Crystal	Space group	Case	Method	Result
LiNbO3-type ZnGeO3	R3c	+1% uniaxial strain along [11-20]	PBEsol	computed band gap 1.62 eV
orthorhombic cesium lithium zirconium selenide Cs2Li2ZrSe4	C222	-	vdW-DF2	cell volume per atom 34.3 Å³ per atom